{"compound": "tetragonal TlRb2CsCl4", "space_group": "I4/mmm", "method": "DFT (r2SCAN)", "average electron effective mass [m0]": 0.76}
{"compound": "hexagonal Sr5BaO6", "space_group": "P-62m", "method": "MACE-MPA-0 (machine-learned potential)", "V/N [Å3/atom]": 18}
{"compound": "orthorhombic PNO2F6", "space_group": "Cmmm", "method": "HSE06+D3", "calculated E_g^dir [eV]": 5.372}
{"compound": "orthorhombic Ga2InZnBa", "space_group": "Imm2", "method": "hybrid DFT (HSE06)", "D(E) averaged from about 0.2 eV below to about 0.2 eV above E_F [states/eV per atom]": 0.323}
{"compound": "monoclinic BiIn2SbS2", "space_group": "Cm", "system": "-2% [010] uniaxial strain", "method": "rVV10", "V/N [Å3/atom]": 30}
{"compound": "beta-yttrium disilicate", "system": "biaxial ε_∥ = -0.75%, (100) plane", "method": "vdW-DF3-opt2", "elastic strain energy [meV/atom]": 0.908, "average of the two in-plane principal stresses (tension taken as positive) [GPa]": -1.375}
{"compound": "AlB2-type calcium disilicide", "system": "pressurized to 2.5 GPa", "method": "HISS", "wavenumber of the lowest-lying optical phonon at the Brillouin zone centre (negative if imaginary) [1/cm]": -114.9}
{"compound": "CuAlCl4", "space_group": "I-4", "method": "DFT (PBEsol)", "formation energy from the elements [eV atom⁻¹]": -1.2}
{"compound": "orthorhombic Au3Ti", "space_group": "Fmmm", "method": "EAM (force field)", "remark": "doubtful: it relaxed to a cell whose proportions differ from the given one's by over 8%", "V/N [Å3/atom]": 18}
{"compound": "NbOsAs", "space_group": "F-43m", "method": "DFT (r2SCAN)", "V/N [Å3/atom]": 18}
{"compound": "rhombohedral mercury(II) cyanamide", "space_group": "R-3m", "method": "DFT (LDA)", "average electron effective mass [m0]": 0.53}
{"compound": "tetragonal La4O4BrClI2", "space_group": "I4mm", "method": "DFT (PBEsol)", "remark": "doubtful: it relaxed to a cell whose proportions differ from the given one's by over 8%", "bulk modulus K [GPa]": 35}
{"compound": "tetragonal PbHgS2", "space_group": "P-4m2", "system": "pressurized to 2 GPa", "method": "N12", "remark": "without LO-TO splitting", "highest-frequency Γ mode without LO–TO splitting [1/cm]": 268}
{"compound": "tetragonal Cu4Zn5", "space_group": "I4/mmm", "method": "MACE-MPA-0 (machine-learned potential)", "single-crystal elastic constant C44 [GPa]": 65.52, "Poisson's ratio (Voigt–Reuss–Hill average)": 0.357, "speed of sound (longitudinal, polycrystalline) [km/s]": 4.187, "polycrystalline shear wave velocity [km/s]": 1.974, "Debye temperature from elastic constants [K]": 280.2}
{"compound": "Na2LiInCl6", "space_group": "R3", "method": "r²SCAN+D3(BJ)-ATM", "average electronic part of the relative permittivity": 2.620, "static refractive index n(0) averaged over directions": 1.619, "birefringence Δn (n_e − n_o)": -0.062}
{"compound": "tetragonal Zn2CuMo", "space_group": "P4/mmm", "method": "r²SCAN+SOC", "V/N [Å3/atom]": 13}
{"compound": "tetragonal SnNiAu", "space_group": "P4/nmm", "method": "SCAN", "D(E) averaged from about 0.2 eV below to about 0.2 eV above E_F [states/eV per atom]": 0.593}
{"compound": "LaPtSb", "space_group": "P63mc", "method": "MACE-MPA-0 (machine-learned potential)", "V/N [Å3/atom]": 26}
{"compound": "TiMoS3Se", "space_group": "P3m1", "method": "HSE06+D3(BJ)", "remark": "without LO-TO splitting", "highest-frequency Γ mode without LO–TO splitting [1/cm]": 458}
{"compound": "cubic GaTlCs2Cl6", "space_group": "Fm-3m", "method": "SCAN", "V/N [Å3/atom]": 31}
{"compound": "tetragonal Ni2PtTi", "space_group": "P4/mmm", "method": "SOGGA", "orientationally averaged ρλ figure of merit [10⁻¹⁶ Ω m²]": 36.04, "basal-plane resistivity scaling figure of merit (ρ_0λ) [10⁻¹⁶ Ω m²]": 33.06, "ρλ along the c-axis [10⁻¹⁶ Ω m²]": 43.98, "Poisson's ratio (Voigt–Reuss–Hill average)": 0.277, "speed of sound (longitudinal, polycrystalline) [km/s]": 5.798, "polycrystalline shear wave velocity [km/s]": 3.221}
{"compound": "AgCuSb2", "space_group": "Amm2", "method": "HISS+SOC", "calculated bandgap energy [eV]": 0.0}
{"compound": "monoclinic Zn2SnHgTe4", "space_group": "C2/m", "method": "hybrid DFT (HSE06)", "formation energy from the elements [eV atom⁻¹]": -0.2}
{"compound": "rhombohedral Mg4RbSb3", "space_group": "R-3m", "method": "GW (G₀W₀@HSE06)", "calculated E_g^dir [eV]": 1.855}